Computed values

formula; symmetry; case; functional; remark; result; expt.
rhombohedral Y₃CrO₆; R3̄; -; r2SCAN+U; the magnetic order is undecided; "largest atomic moment 2.52 μB; magnetisation 0.26 T; lead of parallel spins over the best other order 0.0 meV per magnetic atom"; -
orthorhombic CoAsO₄; Cmcm; element: Li; r2SCAN+U; -; "mean voltage of filling it with Li 4.26 V; capacity on filling it with Li 131 mAh/g"; -
GaTeCl; Pnnm; -; PBE; -; calculated least direct gap 2.19 eV; -
tetragonal sodium fluoborate (NaBF₄); I4₁/a; -; r²SCAN; -; "density 2.85 g/cm³; cohesive energy 4.96 eV/atom"; NaBF4 (Cmcm): density 2.47 g/cm³ (293.15 K)
trigonal MnMoBr₆; P312; -; r2SCAN+U+rVV10; -; "density 4.70 g/cm³; states at Fermi level 0.50 per eV per atom"; -
trigonal K₃Ag₈F₆; P3̄; NSP calculation; r²SCAN; -; volume 17 Å³ per atom; -
orthorhombic SrLuCuS₃; Cmcm; -; r²SCAN; -; bulk modulus 63 GPa; -
beta-ThNi₂P₂; -; -; r²SCAN; -; "density 9.04 g/cm³; energy above competing phases 44 meV/atom; cohesive energy 5.48 eV/atom; states at Fermi level 0.43 per eV per atom"; -